At the rigid-ion Morse (force field) level, orthorhombic Sr2CaMgO4 [Cmmm] (remark: doubtful: the cell and its end members may not have kept one structure) shows an E_mix (ref. Ca3MgO4 and Sr3MgO4, both Cmmm) of 67.66 meV per atom.